DFT results

formula; symmetry; theory; result
CuMg2(PO4)2; P-1; r²SCAN+U; "average volume of copper atoms by Bader partitioning 11.3 Å3; average volume of magnesium atoms by Bader partitioning 5.0 Å3; average volume of phosphorus atoms by Bader partitioning 2.7 Å3; average volume of oxygen atoms by Bader partitioning 14.6 Å3"
FrNb(AsO4)2; C2/m; HSE06; theoretical energy gap 4.23 eV
La2IrIn; P4/mmm; r2SCAN; "absorption cross section per unit volume of a small sphere in water from 400 to 700 nm 18 μm²/μm³; absorption cross section per unit volume of a small sphere in water from 700 to 1350 nm 4.9 μm²/μm³"
C14H14ClNO4; Cc; r²SCAN+rVV10; "mean Bader effective charge QB of C 0.35 e; mean Bader effective charge QB of H 0.11 e; mean Bader effective charge QB of O -1.20 e; mean Bader effective charge QB of N -1.34 e; mean Bader effective charge QB of Cl -0.26 e"
Sr(H2S)(SH)2; Pmc21; r²SCAN+rVV10; electron effective mass 0.95 m_0
LiThPt2Ga2; P-3m1; r2SCAN; "ε″ (interband, 0.5 eV) 100; ε″ (interband, 0.75 eV) 54; ε″ (interband, 1 eV) 32; ε″ (interband, 1.25 eV) 28; ε″ (interband, 1.5 eV) 22; ε″ (interband, 2 eV) 11"
Sr2Pd4CuSi3; P-4m2, #115; r2SCAN; "ε′(633 nm) -8.6; imaginary permittivity ε″ at 633 nm 10"
K3Pu2O5F2; I4/mmm; r2SCAN; mean atomic volume 17.1 A^3/atom
HfGeTe; P4/nmm, #129; r²SCAN+rVV10; bulk modulus B0 50 GPa
PuGeON; Pmmn, #59; r2SCAN; magnetization M 1.25 μB/atom
HgBrCl; P21/m, #11; r²SCAN+SOC; r²SCAN bandgap including SOC 2.57 eV
Ag3TeSe; R-3m, #166; r²SCAN+rVV10; "electron occupation of the 4d subshell per silver atom 9.8; band center ε_4d − EF of occupied Ag states -4.52 eV; electron occupation of the 5s subshell per tellurium atom 1.9; band center ε_5s − EF of occupied Te states -11.88 eV; electron occupation of the 5p subshell per tellurium atom 4.4; band center ε_5p − EF of occupied Te states -3.43 eV"
Y2AsSe; I41/amd; r2SCAN; "ε′(633 nm) 3.0; imaginary permittivity ε″ at 633 nm 0.92"
ScMg2Pd2; C2/m, #12; r2SCAN; "plasma frequency 4.64 eV; RMS Fermi velocity 6.38 ×10⁵ m/s; λ × ρ0 15.6 ×10⁻¹⁶ Ω m²; smallest principal plasma frequency 3.70 eV; maximum plasma energy ħω_p 5.20 eV; ρλ product along the best axis 13.1 ×10⁻¹⁶ Ω m²"
MnInCrO4; Imma, #74; r²SCAN+U; "electron occupation of the 3d subshell per manganese atom 5.2; occupied Mn 3d band center relative to the valence band maximum -2.17 eV; electron occupation of the 5s subshell per indium atom 0.5; occupied In 5s band center relative to the valence band maximum -5.49 eV; electron occupation of the 5p subshell per indium atom 0.7; occupied In 5p band center relative to the valence band maximum -4.17 eV"
IrIn4S2; C2/m, #12; r²SCAN+rVV10; "reflectance at a wavelength of 450 nm 35 %; reflectance at a wavelength of 550 nm 33 %; reflectance at a wavelength of 633 nm 35 %; reflectance at a wavelength of 650 nm 36 %"
Cs2EuBr2Cl2; I4/mmm, #139; r²SCAN+rVV10 shifted to the HSE06 gap; "direct optical absorption onset E_onset at 1 μm⁻¹ 3.04 eV; theoretical optical absorption onset relative to Eg 0.03 eV; direct optical absorption onset E_onset at 10 μm⁻¹ 3.79 eV; linear absorption coefficient (direct transitions, 589 nm) 0.00 per μm; ideal solar conversion efficiency of a 0.5 micron thick PV cell without phonon-assisted absorption 3.8 %"
La8P3Se4F; R-3m, #166; r²SCAN+rVV10; E_f -2.19 eV atom⁻¹
Ni4AuS8; F-43m, #216; r2SCAN; electronic density of states N(EF) with SO coupling 0.46 per eV per atom
LaMg2Zn2Sn2; R-3m, #166; r2SCAN; ρλ along the worst axis 47.9 ×10⁻¹⁶ Ω m²
RhAu2In2Bi2; C2/m, #12; r2SCAN; "dNN(Rh–In) 2.71 Å; dNN(Rh–Bi) 2.74 Å; dNN(Au–In) 2.81 Å"
In4BiTe2; C2/m, #12; r²SCAN+rVV10; average imaginary part of the interband relative permittivity (800–2500 nm) 30
LaTiSb2; P4/nmm, #129; r²SCAN+rVV10; "average volume of lanthanum atoms by Bader partitioning 23.3 Å3; average volume of titanium atoms by Bader partitioning 15.4 Å3; average volume of antimony atoms by Bader partitioning 33.8 Å3"
CsNaCoI4; P21/m, #11; r²SCAN+U+rVV10; "electric field gradient Vzz at Cs -3.35 ×10²¹ V/m²; Cs quadrupolar asymmetry parameter ηQ 0.57; abs(CQ) for Cs 0.278 MHz; highest nuclear quadrupole resonance frequency of cesium 0.058 MHz; electric field gradient Vzz at Na -0.62 ×10²¹ V/m²; Na quadrupolar asymmetry parameter ηQ 0.17"